compound & symmetry & system & method & remark & result \\
\hline
AgScP2S6 & P-31c & P vacancy, in the growth that favours it most & r2SCAN+rVV10 with HSE06 band edges & - & formation energy with the Fermi level at midgap 2.12 eV \\
L10 CoNi(101) & - & outermost layer CoNi, subsurface CoNi & DFT-r2SCAN & - & sphere-integrated magnetic moment of the topmost cobalt atoms 2.05 μ_B; sphere-integrated magnetic moment of the topmost nickel atoms 0.81 μ_B \\
MgZnTe$_{2}$ & I-42d, #122 & tellurium-on-zinc antisite defect (TeZn) & r2SCAN+rVV10 with HSE06 band edges & - & charge-state transition level (−1/−2) referenced to the VBM 1.68 eV; charge-state transition level (−1/−2) under the CBM 1.11 eV \\
cristobalite-type BAsO4 & I-4 & Mo on As's site & DD-RSH-CAM & - & charge-state transition level (+1/0) referenced to the VBM 4.92 eV; charge-state transition level (+1/0) under the CBM 4.62 eV \\
InSe$_{3}$ & P1, #1 & hole trapped by its own lattice distortion & r2SCAN+rVV10 & - & polaron stabilization energy 0.04 eV; trap level above the valence band edge 0.22 eV; lattice deformation energy 0.18 eV \\
HoIr2 & Fd-3m & (111) surface, ending in half a plane of Ir over Ho & DFT-r2SCAN & - & scalar surface stress ½ Tr f (positive if tensile) 3.2 N/m \\
Rb$_{2}$C$_{6}$O$_{4}$Br$_{2}$·2H$_{2}$O(11-1) & P2$_{1}$/c, #14 & outermost layer Br (out of BrH), subsurface a half-occupied layer of Rb$_{2}$O$_{2}$, H (out of BrH) and OH, from the bulk band edges & r2SCAN+rVV10 & - & EA 3.34 eV \\
UCoGa$_{5}$(001) & P4/mmm, #123 & outermost layer a half-occupied layer of Co, subsurface 2 Ga & DFT-r2SCAN & - & Δz of surface Co (positive away from the slab center) -0.90 angstrom \\
Cu2V2O7 & P-1 & (001) surface, ending in Cu over O, from the bulk band edges & DFT-r2SCAN & - & EA 5.54 eV \\
Ag$_{2}$RuO$_{2}$F$_{4}$(001) & C2/m, #12 & outermost layer O, subsurface Ag & r2SCAN+rVV10 & - & surface energy per unit area 0.39 J/m^2 \\
Ba$_{4}$GeSiS$_{8}$(110) & Pmc2$_{1}$, #26 & outermost layer 2 Ba, subsurface S & r2SCAN+rVV10 & - & Δz of surface Ba (positive away from the slab center) -0.42 angstrom \\
Ga$_{2}$TeSe$_{4}$ & I4/m, #87 & iodine substitutional on selenium (ISe) & DFT-HSE06 & further charges may be stable & charge-state transition level (+1/0) referenced to the VBM 1.85 eV; charge-state transition level (+1/0) under the CBM 0.35 eV \\
MnAlSi(110) & I4mm, #107 & outermost layer MnAlSi, subsurface MnAlSi & DFT-r2SCAN & - & Δz of surface Si (positive away from the slab center) 0.01 angstrom; Δz of surface Al (positive away from the slab center) 0.02 angstrom; Δz of surface Mn (positive away from the slab center) -0.06 angstrom \\
Li$_{2}$Ti$_{6}$O$_{13}$ & C2/m, #12 & fluorine substitutional on oxygen (FO), 4i Wyckoff site with reduced coordinates (0.16, 0, 0.9) & r2SCAN with HSE06 band edges & further charges may be stable & emission FWHM at 300 K for hole capture in charge state 0 0.64 eV \\
4H-SiC & P63mc & vacancy of C next to interstitial H & DFT-HSE06 & - & charge-state transition level (+3/+1) referenced to the VBM 0.81 eV; charge-state transition level (+3/+1) under the CBM 2.33 eV; charge-state transition level (+1/0) referenced to the VBM 1.96 eV; charge-state transition level (+1/0) under the CBM 1.18 eV; charge-state transition level (0/−1) referenced to the VBM 2.66 eV; charge-state transition level (0/−1) under the CBM 0.48 eV \\
Ba$_{2}$SnS$_{4}$(100) & Ama2, #40 & outermost layer a half-occupied layer of Ba, subsurface S, from the bulk band edges & DFT-HSE06 & - & EA 1.76 eV \\
D03 TaW$_{3}$ & - & palladium dissolved at low concentration & DFT-r2SCAN & it replaces W; with a chemical potential of -0.03 eV for the replaced atom & E$_{sol}$ relative to the pure solute element 1.03 eV \\
InS & R3m, #160 & phosphorus substitutional on sulfur (PS), Wyckoff position 3a at (0, 0, 0.29), chemical potentials most favourable to the defect & r2SCAN+rVV10 with HSE06 band edges & - & formation energy with the Fermi level at midgap 1.07 eV \\
Ba10Cu5O17 & P-1 & - & DFT-r2SCAN & - & E$_{f}$ -2.09 eV atom⁻¹ \\
AgCuHgSiS4 & I-4 & (001) surface, ending in Ag (out of AgCu) over 2 S, from the bulk band edges & DFT-r2SCAN & - & EA 4.29 eV \\
Ag$_{2}$ScInO$_{4}$ & P-3m1, #164 & tin substitutional on indium (SnIn), host decomposition products as atomic reservoirs & r2SCAN with HSE06 band edges & - & defect formation energy of the +1 charge state for E$_{F}$ at the valence band edge -0.90 eV; defect formation energy of the 0 charge state for E$_{F}$ at the valence band edge 1.23 eV \\
rutile SnO2 & P42/mnm & Ga on Sn's site & PBE0 & - & charge-state transition level (+1/0) referenced to the VBM 0.75 eV; charge-state transition level (0/−1) referenced to the VBM 1.08 eV \\
CsYCdSe3 & Cmcm & Cs vacancy & r2SCAN+rVV10 with HSE06 band edges & further charges may be stable & zero-phonon energy for electron capture at a centre of charge 0 2.66 eV; Franck–Condon shift for electron capture at charge 0 0.90 eV; mean phonon energy of the q → q − 1 electron-capture transition with q = 0 16 meV; lower limit on the Huang–Rhys factor for electron capture by a center of charge 0 54.8; classical electron capture barrier for charge state 0 0.86 eV; PL band maximum ħω_max for radiative capture of a CBM electron in charge state 0 1.76 eV \\
Hf$_{5}$N$_{2}$(331) & C2/c, #15 & outermost layer a half-occupied layer of Hf$_{5}$N$_{2}$, subsurface Hf$_{5}$N$_{2}$ & DFT-r2SCAN & - & workfunction 3.32 eV \\